Calculated properties

Crystal, Case, Method, Remark, Result
pair of neutral Li and K atoms in vacuum, "lowest electronic state found, relative to the separated-atom limit", scalar-relativistic r2SCAN, not checked against measurements, interaction potential at an internuclear distance of 0.25 Å 952.0 eV; interaction potential at an internuclear distance of 0.3 Å 656.2 eV; interaction potential at an internuclear distance of 0.35 Å 463.1 eV; interaction potential at an internuclear distance of 0.4 Å 334.5 eV; interaction potential at an internuclear distance of 0.45 Å 247.5 eV; interaction potential at an internuclear distance of 0.5 Å 188.0 eV
an isolated pair of neutral N and Ge atoms, "lowest electronic state found, relative to the separate atoms", scalar-relativistic PBE0, not checked against measurements, interaction potential at an internuclear distance of 0.9 Å 54.24 eV; interaction potential at an internuclear distance of 1 Å 30.96 eV; interaction potential at an internuclear distance of 1.1 Å 16.18 eV; interaction potential at an internuclear distance of 1.2 Å 7.062 eV; interaction potential at an internuclear distance of 1.3 Å 1.656 eV; interaction potential at an internuclear distance of 1.4 Å -1.365 eV
pair of neutral V and Tc atoms in vacuum, "lowest electronic state found, relative to the separated-atom limit", scalar-relativistic LDA, not checked against measurements, interaction potential at an internuclear distance of 0.25 Å 10133.1 eV; interaction potential at an internuclear distance of 0.3 Å 6713.5 eV; interaction potential at an internuclear distance of 0.35 Å 4477.4 eV; interaction potential at an internuclear distance of 0.4 Å 3113.7 eV; interaction potential at an internuclear distance of 0.45 Å 2234.8 eV; interaction potential at an internuclear distance of 0.5 Å 1637.7 eV
pair of neutral Li and Rh atoms in vacuum, "lowest electronic state found, relative to the separated-atom limit", scalar-relativistic LDA, not checked against measurements, interaction potential at an internuclear distance of 0.35 Å 804.4 eV; interaction potential at an internuclear distance of 0.4 Å 563.1 eV; interaction potential at an internuclear distance of 0.45 Å 402.0 eV; interaction potential at an internuclear distance of 0.5 Å 292.7 eV; interaction potential at an internuclear distance of 0.6 Å 163.6 eV; interaction potential at an internuclear distance of 0.7 Å 95.81 eV
pair of neutral N and Na atoms in vacuum, "lowest electronic state found, relative to the separated-atom limit", scalar-relativistic Hartree-Fock, not checked against measurements, interaction potential at an internuclear distance of 1.3 Å 9.235 eV; interaction potential at an internuclear distance of 1.4 Å 6.475 eV; interaction potential at an internuclear distance of 1.5 Å 4.288 eV; interaction potential at an internuclear distance of 1.6 Å 2.852 eV; interaction potential at an internuclear distance of 1.8 Å 1.394 eV; interaction potential at an internuclear distance of 2 Å 0.731 eV
pair of neutral Cs and Ir atoms in vacuum, "lowest electronic state found, relative to the separated-atom limit", scalar-relativistic PBE0, not checked against measurements, interaction potential at an internuclear distance of 0.4 Å 8886.6 eV; interaction potential at an internuclear distance of 0.45 Å 6189.6 eV; interaction potential at an internuclear distance of 0.5 Å 4467.4 eV; interaction potential at an internuclear distance of 0.6 Å 2486.2 eV; interaction potential at an internuclear distance of 0.7 Å 1435.1 eV; interaction potential at an internuclear distance of 0.8 Å 858.5 eV
pair of neutral Se and Ta atoms in vacuum, "lowest electronic state found, relative to the separated-atom limit", scalar-relativistic r2SCAN, not checked against measurements, interaction potential at an internuclear distance of 0.35 Å 8522.2 eV; interaction potential at an internuclear distance of 0.4 Å 5791.2 eV; interaction potential at an internuclear distance of 0.45 Å 4074.0 eV; interaction potential at an internuclear distance of 0.5 Å 2929.8 eV; interaction potential at an internuclear distance of 0.6 Å 1538.3 eV; interaction potential at an internuclear distance of 0.7 Å 848.3 eV
an isolated pair of neutral S and Ag atoms, "lowest electronic state found, relative to the separate atoms", scalar-relativistic PBE0, not checked against measurements, interaction potential at an internuclear distance of 0.25 Å 8051.7 eV; interaction potential at an internuclear distance of 0.3 Å 5352.0 eV; interaction potential at an internuclear distance of 0.35 Å 3712.7 eV; interaction potential at an internuclear distance of 0.4 Å 2595.4 eV; interaction potential at an internuclear distance of 0.45 Å 1861.1 eV; interaction potential at an internuclear distance of 0.5 Å 1371.0 eV
pair of neutral Xe and Tl atoms in vacuum, "lowest electronic state found, relative to the separated-atom limit", scalar-relativistic LDA, "not checked against measurements; lacks spin-orbit coupling, which matters here", interaction potential at an internuclear distance of 2 Å 8.574 eV; interaction potential at an internuclear distance of 2.2 Å 4.189 eV; interaction potential at an internuclear distance of 2.4 Å 1.939 eV; interaction potential at an internuclear distance of 2.6 Å 0.788 eV; interaction potential at an internuclear distance of 2.8 Å 0.218 eV; interaction potential at an internuclear distance of 3 Å -0.044 eV
an isolated pair of neutral Ar and Fe atoms, "lowest electronic state found, relative to the separate atoms", scalar-relativistic MP2, "not checked against measurements; far from CCSD(T), as second order isn't enough", interaction potential at an internuclear distance of 1.3 Å 19.04 eV
an isolated pair of neutral P and Cd atoms, "lowest electronic state found, relative to the separate atoms", scalar-relativistic Hartree-Fock, not checked against measurements, interaction potential at an internuclear distance of 2 Å 2.500 eV; interaction potential at an internuclear distance of 2.2 Å 0.983 eV; interaction potential at an internuclear distance of 2.4 Å 0.358 eV; interaction potential at an internuclear distance of 2.6 Å 0.168 eV
pair of neutral Ar and Au atoms in vacuum, "lowest electronic state found, relative to the separated-atom limit", scalar-relativistic PBE0, not checked against measurements, interaction potential at an internuclear distance of 1.3 Å 42.01 eV; interaction potential at an internuclear distance of 1.4 Å 27.65 eV; interaction potential at an internuclear distance of 1.5 Å 18.16 eV; interaction potential at an internuclear distance of 1.6 Å 11.90 eV; interaction potential at an internuclear distance of 1.8 Å 5.132 eV; interaction potential at an internuclear distance of 2 Å 2.280 eV
an isolated pair of neutral N and Mo atoms, "lowest electronic state found, relative to the separate atoms", scalar-relativistic ωB97M-V, not checked against measurements, interaction potential at an internuclear distance of 1 Å 31.07 eV; interaction potential at an internuclear distance of 1.1 Å 14.63 eV; interaction potential at an internuclear distance of 1.2 Å 5.116 eV; interaction potential at an internuclear distance of 1.3 Å -0.345 eV; interaction potential at an internuclear distance of 1.4 Å -3.310 eV; interaction potential at an internuclear distance of 1.5 Å -4.682 eV
pair of neutral Zn and Y atoms in vacuum, "lowest electronic state found, relative to the separated-atom limit", scalar-relativistic MP2, not checked against measurements, interaction potential at an internuclear distance of 0.4 Å 3557.4 eV; interaction potential at an internuclear distance of 0.45 Å 2535.0 eV; interaction potential at an internuclear distance of 0.5 Å 1854.6 eV; interaction potential at an internuclear distance of 0.6 Å 1043.5 eV; interaction potential at an internuclear distance of 0.7 Å 569.7 eV; interaction potential at an internuclear distance of 0.8 Å 329.0 eV
pair of neutral Lu and Hf atoms in vacuum, "lowest electronic state found, relative to the separated-atom limit", scalar-relativistic LDA, not checked against measurements, interaction potential at an internuclear distance of 0.9 Å 423.2 eV; interaction potential at an internuclear distance of 1 Å 249.7 eV
an isolated pair of neutral Mg and Tc atoms, "lowest electronic state found, relative to the separate atoms", scalar-relativistic Hartree-Fock, not checked against measurements, interaction potential at an internuclear distance of 1.1 Å 66.21 eV; interaction potential at an internuclear distance of 1.2 Å 44.19 eV; interaction potential at an internuclear distance of 1.3 Å 30.22 eV; interaction potential at an internuclear distance of 1.4 Å 21.01 eV; interaction potential at an internuclear distance of 1.5 Å 14.71 eV; interaction potential at an internuclear distance of 1.6 Å 10.56 eV